Calculated properties

compound, case, method, result
gaseous [ZrMe4]2, -, PBE0-D3(BJ), shortest Zr-C distance (centre to ligand) 2.221 Å; longest Zr-C distance (centre to ligand) 2.450 Å; intrinsic atomic orbital charge on the central Zr 1.41 e; Bader charge on the central Zr 2.22 e; distance between the two central atoms 3.193 Å
[GeCl₄] in aqueous solution, "tetrahedral geometry, singlet state", ωB97M-V/SMD//B3LYP-D4 with no outer waters, intrinsic atomic orbital charge on Ge 1.07 e; mean intrinsic atomic orbital charge per Cl ligand -0.27 e